First-principles data

RPBE run on BSb [F-43m], (110) surface, 9.2 Å film finished: electron affinity (EA) = 4.25 eV
PBEsol run on Sn₂S₃Se, Ge_Sn center (next to 5 S and 1 Se) in a sheet, 1 out of 12 finished: cell parameter a = 3.669 angstrom, b lattice parameter = 12.68 angstrom, distance between the outermost atomic planes = 3.293 angstrom, mean dopant–neighbour distance over the 6 closest atoms = 2.467 angstrom, relative change in area per atom = -1.078 %
PBE run on YScAlN₃ (yttrium scandium aluminum nitride) [No. 156], (11-20) surface, 8.0 Å thick layer finished: electron affinity (EA) = 2.19 eV
PBE run on Si3Ge2Sn [Imm2], (100) surface, 4.1 Å film, hydrogen-capped finished: computed electronic band gap = 1.53 eV
HSEsol run on cadmium sulfide (CdS) [No. 194], (11-20) surface, 15.3 Å thick layer finished: ionization potential (IP) = 6.66 eV; vs measured: CdS (P63mc): ionisation energy 7.21 eV
PET-OMat-S (machine-learned potential) run on orthorhombic copper germanium selenide, (100) surface, 6.1 Å thick layer finished: surface energy = 0.30 J/m2
PBE+D3 run on Mg5ZnAl4N8 [P1] (remark: doubtful: it includes the strain energy of another functional's geometry) finished: ΔE_f = -0.96 eV per atom
WC run on TaNbC₂ (tantalum niobium carbide) [No. 166], (11-20) surface, 4.7 Å thick layer finished: near-Fermi-level density of states (DOS, window half-width ≈ 0.2 eV) = 0.577 states/eV per atom
PBEsol run on NbSSe [No. 164], nanosheet, 4-layer stack finished: near-Fermi-level density of states (DOS, window half-width ≈ 0.2 eV) = 0.863 states/eV per atom
PET-MAD-S 1.6 (machine-learned potential) run on Hf₃Sb₂S₃ [No. 189], (10-10) surface, 12.5 Å thick layer finished: surface energy = 1.24 J/m2
PET-OMat-S (machine-learned potential) run on hcp Zn [P63/mmc], (0001) surface, 7.2 Å film finished: surface energy = 0.41 J/m2; vs measured: surface energy 0.4 J/m² (single crystal, (0001) face, 298 K, approximate value, cleavage)
r2SCAN run on Hf₃TiN₄ (hafnium titanium nitride) [No. 221], neutral Hᵢ center, 32-site supercell, all Δμ = 0 relative to the elemental phases finished: defect formation enthalpy ΔH_f = 1.63 eV